Computed values

orthorhombic HfO₂ (Pca2₁), La(Hf)-Mg(Hf)
functional: DFT-HSE06
remark: the host may rearrange around La_Hf–Mg_Hf(+2); another spin is within 0.1 eV
net spin moment at charge +2: 3 μ_B